Calculated properties

* Pb3CdTe4 in P-43m: SevenNet-l3i5 (machine-learned potential) (remark: without LO-TO splitting) top zone-centre optical mode 108 cm-1
* GaSCl in R3m: r2SCAN+D3(BJ) cell volume per atom 23.2 Å³ per atom
* C6H3F5O3Se in P-1, pressurized to 1.5 GPa: HSE06+D3(BJ) calculated smallest direct gap 4.733 eV
* YLuCu2Te4 in P2/m: r2SCAN average Lu-site bond length (6 nearest neighbors) 3.054 Å